DFT results

Compound; Space group; Theory; Remark; Lowest zone-centre optic mode frequency (negative when imaginary) [cm-1]
V2W2CN3; Cmmm, no. 65; PET-OMat-S (machine-learned potential); -; -56.18
PbGaZr4C2; P-6m2, no. 187; SevenNet-l3i5 (machine-learned potential); -; 56.82
MgGa2SnN4; Pmm2; GGA-PBEsol; -; 127.1
Ga2ZnPtBa; I-4m2, no. 119; PET-OMat-S (machine-learned potential); -; -25.12
AuSrSeF; P4/nmm, no. 129; GGA-PBEsol; -; -76.53
Hf3GaC; Pm-3m; GGA-PBEsol; -; 112.7
Ni3Pd3Fe2; Pmmm, no. 47; GGA-PBEsol; -; 123.5
GaIn4PAs4; Imm2, no. 44; SevenNet-0 (machine-learned potential); -; 47.20
Ir2Ni2GeSi; P4mm; HSE; -; 68.61
AuTa; Cmme, no. 67; GGA-PBEsol; -; 46.28
Ga4InAs5; Cm, no. 8; GFN1-xTB (tight binding); -; 37.13
PbSrK2Si2O7; P3, no. 143; SevenNet-0 (machine-learned potential); -; -71.83
Hg3Mg3Se5Te; P3m1, no. 156; SG4; -; 14.58
Ag12Zn3Sn; P4/mmm; PET-OMAD-S (machine-learned potential); -; 40.56
Rh5Pt3; I-4m2; MACE-MPA-0 (machine-learned potential); -; 100.1
Al3LaMg4; P4/mmm, no. 123; HSE; -; 87.67
NiSc3; Cmcm, no. 63; MACE-MPA-0 (machine-learned potential); -; 33.47
Ta2WAl; P4/mmm; PET-MAD-S 1.6 (machine-learned potential); -; 94.51
SnTaZrTe6; Cm, no. 8; rVV10; -; 36.75
InCu2Gd2; P4/mbm, no. 127; MACE-MPA-0 (machine-learned potential); -; 55.96
SnPt2Np2; P4/mbm, no. 127; MACE-MPA-0 (machine-learned potential); -; 44.55
PtMn2Cr; Fm-3m, no. 225; GGA-PBEsol; doubtful; 192.4
AlNiMoTa; F-43m, no. 216; SevenNet-0 (machine-learned potential); -; 90.70
Ga2Ni2ScSr; P-3m1, no. 164; HSE; -; 81.88